HSEsol gives a (010)-oriented slab of ScAsTe (~8 Å thick, indexed on the ordered crystal's axes, outermost As replaced by Bi) (remark: doubtful: this k-mesh is coarse for a metal) a work function Φ of 4.37 eV.